DFT results

At the HSE06 level, the Al–Ti complex (Al_Hf–Ti_Hf) in ferroelectric orthorhombic HfO2 (charge 0, spin 1/2, about C1 symmetry, nucleus: Ti with 7 O at 1.84 to 2.70 Å, part of the defect, 2.7 Å from the atom with the most spin) (remark: not checked against measurements; a lower, rearranged state exists; the electron may be partly the host's own) shows a ⁴⁷Ti QCC of 45.6 MHz and an electric field gradient asymmetry parameter of 0.42.
According to ωB97M-V//ωB97X-D3(BJ), the reactant adduct in the vapor-phase ligand-exchange step Hf(CH3O)2(CH3)2 + Al(CH3)3 → Hf(CH3O)(CH3)3 + Al(CH3O)(CH3)2 (singlet) (remark: not checked against measurements) has a ΔH(298 K) relative to separated reactants of -76.8 kJ/mol.
At the r2SCAN molecular dynamics level, one impact of a neutral 80 eV Ar atom on (0001)-oriented graphite (incident along the normal, aimed at a point 0.1 Å from the middle of the widest gap between the top atoms, on a line that passes 1.32 Å from C at the top and 1.36 Å from C at the top, slab at 0 K, depths below the host's highest atom, negative above it) (remark: one trajectory, not a mean) shows an E_kin,proj(t = 0.7 fs) of 80.01 eV, an E_kin,proj(t = 4 fs) of 79.53 eV, an E_kin,proj(t = 7.3 fs) of 76.04 eV, an E_kin,proj(t = 10.8 fs) of 62.14 eV, an E_kin,proj(t = 13.1 fs) of 47.82 eV and an E_kin,proj(t = 14.9 fs) of 38.56 eV.
According to HSE06, the Zr–Zr complex (Zr_Al–Zr_Al) in alpha-Al2O3 (#167) (in its lowest form at each charge) (remark: the spin is unsure; not checked against measurements) has a (+/0) CTL above the VBM of 5.58 eV, a linear pressure coefficient of ε(+1/0) − E_VBM of 6 meV/GPa and a pressure derivative of the (+1/0) level depth below the conduction-band minimum of 45 meV/GPa.
At the r2SCAN+rVV10 on rev-vdW-DF2 geometries level, an ordered monolayer of the thiol C11H22S (R-SH → RS* + ½ H2, R = undec-10-enyl) on bare (111)-oriented nickel surface (3.85 molecules per nm², 1 per cell) (remark: not checked against measurements; uncertain by about 0.2 μB) shows a change in spin moment of the ferromagnetic slab upon adsorption of -0.2 μB per molecule.
According to HSE06, the Ca–Zn complex (Ca_Al–Zn_Al) in w-AlN (charge 0, spin 1, about C1 symmetry, nucleus: Al with 4 N at 1.86 to 1.90 Å, 1.9 Å from the atom with the most spin, the higher in isotropic coupling's size of 2 such) (remark: the isotropic part lacks core polarization) has an isotropic hyperfine parameter a for ²⁷Al of -13.8 MHz and a b(²⁷Al) = (A∥ − A_iso)/2 of 0.38 MHz.
According to r2SCAN molecular dynamics, the recoil ejection of CuCl from the surface of initially clean Cu(110) surface with Cl at a coverage of 8.4 × 10¹⁴ cm⁻² (kick along the outward normal to the group CuCl as a whole with ligands that it shared with its neighbours, which has 7 Cu-Cu, 1 Cu-Cl and 2 Cl-Cu bonds to the surface and whose Cu lies 1.82 Å below the highest atom, 0.72 nm² cell at 0 K, one trajectory after a recoil of 5.587 eV) has a potential energy change at 16.34 fs of 0.66 eV, a potential energy change at 33.98 fs of 1.21 eV, a potential energy change at 51.83 fs of 1.61 eV, a potential energy change at 71.16 fs of 2.23 eV, a potential energy change at 91.88 fs of 2.53 eV and a potential energy change at 114.77 fs of 2.91 eV.
According to r2SCAN+rVV10 on rescaled r2SCAN geometries, N bound to the Ti vacancy in hexagonal AlTi2C (#194) (remark: not checked against measurements; the lone vacancy reconstructs, with one Al atom moved from its own site to a site of Ti) has a log₁₀ cv for 50% N trapping at 100 °C (cv in vacancies per host atom) of -3.5, a log₁₀ cv for 50% N trapping at 400 °C (cv in vacancies per host atom) of -2.5 and a log₁₀ cv for 50% N trapping at 800 °C (cv in vacancies per host atom) of -2.0.
According to rev-vdW-DF2, the band of the C-O stretch of O bonded to C and Ru (the higher in wavenumber of 2 such; one mode per cell) at the reacting site before the step W(CO)5* → W(CO)4* + CO* (earlier: W(CO)6 dissociates at its bond to CO) on Ru(0001) with no preadsorbed species (1.0 nm² cell) (remark: not checked against measurements) has an IIR per cell (E ⊥ surface) of 1.3 km/mol.
According to rev-vdW-DF2, the reaction SiH2Cl2* → SiHCl2* + H* on Co/Si-terminated CoSi(100) precovered with 13.7 Si per nm² (1.17 nm² cell) (remark: not checked against measurements) has a surface reaction energy ΔE, each adsorbate in its own cell of -0.98 eV.
At the HSE06 on r2SCAN geometries level, cleavage fracture on (100) planes in cubic BaF2 (#225) (fluorite-type structure, a cut that shares one atomic plane's atoms between the two sides, with F outermost on both sides) (remark: not checked against measurements) shows a relaxed cleavage energy (sum over both faces, 1×1 cell) of 1.321 J m⁻².
According to r2SCAN on r2SCAN+rVV10 geometries, a C atom (in C2H6GaN; bonded to 3 H and N; one of 2 alike) of the adsorbed product of the step O-Ga(NMe2)2* + H → O-Ga(NMe2)* + HNMe2 (earlier: Ga(NMe2)3 monomer binds at O-H and loses NMe2 as HNMe2) on α-cristobalite SiO2 (101) with silanol number αOH = 4.9 nm⁻² (single silanols) (coverage 0.61 per nm²) (remark: the product may have lower forms) has a Bader charge on C in the ground state of 0.35 e, a final-state partial charge on C from Bader analysis, including the charge of the core hole of -0.75 e, a core-hole-induced increase in the adsorbate's Bader electron count (overestimates CT) of 0.12 and a max–min spread in initial-state C 1s chemical shifts among like atoms of 0.06 eV.